LAK run on substitutional N at the O site in an amorphous HfO2 stack between TiN(001) electrodes with 5.2 extra O/nm², mixed Hf/Ti site (1 Hf, 1 Ti), 2.1 Å from the electrode's outermost plane at interface 1, 8.6×10¹³ cm⁻² (remark: one site in one model; not checked against measurements) finished: E_form (E_F = electrode Fermi level, μ referenced to molecular N2 and O2) = 4.33 eV
DFT (r2SCAN) run on Cl on O's site in a stack of monoclinic ZrO2(010) between TiN(001) electrodes, 2.3 Å from the electrode's outer plane at interface 1, at a site bonded to 1 Ti + 2 Zr, 9.2×10¹³ per cm² (remark: one site in one model; includes another atom's leaving its site; not checked against measurements) finished: E_form (E_F = electrode Fermi level, μ referenced to molecular Cl2 and O2) = 4.33 eV
DFT (r2SCAN) run on interstitial O in a W(110)/m-HfO2(010)/W(110) stack, interface 1, 2.5 Å on the electrode side, density per area 9.4×10¹³ cm⁻² (remark: one site in one model; not checked against measurements) finished: E_f(E_F,electrode) relative to molecular O2 = 0.29 eV
hybrid DFT (HSE06) run on C_O in orthorhombic Hf0.5Zr0.5O2 between TiN(111) electrodes with 5.6 extra O per nm², mixed Ti/Zr site (3 Ti, 1 Zr), 1.4 Å from the electrode's outermost plane at interface 2, 6.3×10¹³ cm⁻² (remark: one site in one model; run without spin; not checked against measurements) finished: energy of formation with respect to graphite and isolated O2 molecules, with the Fermi level set by the electrode = 4.08 eV
DFT (PBEsol) run on Al replacing Ta in the TaN(001) / a-HfO2 / TaN(001) stack with 4.8 O atoms per nm² in excess, electrode plane in contact with the oxide, interface 1, first shell of 5 N + 1 O, defect coverage 8.0×10¹³ cm⁻² (remark: one site in one model; not checked against measurements) finished: formation energy at the electrode's Fermi level (against fcc Al and bcc Ta) = -0.02 eV